According to DFT (r2SCAN), a (021)-oriented surface of Co₆GaAl₅ (space group Cmmm) (top layer a half layer of Co, then Al, Co, Al, Co, Al, Co, Al, Co and Al) has a workfunction of 4.38 eV.
According to r2SCAN+rVV10 with HSE06 band edges, a vacant barium site in BaYCuTe₂Se (space group Cmcm) (in the growth that favours it most) has a formation energy with the Fermi level at midgap of 0.86 eV.
At the DFT (r2SCAN) level, a (100)-oriented surface of monoclinic Y₂MoO₆ (top layer O, then O and Y, from the bulk band edges) shows an electron affinity (EA) of 3.83 eV.
According to DFT (r2SCAN), a random substitutional alloy of Ca₀.₈₇₅Sr₀.₁₂₅SnO₃ (space group Pnma) has an average Ca–O bond length of 2.54 Å and an average Sr–O bond length of 2.61 Å.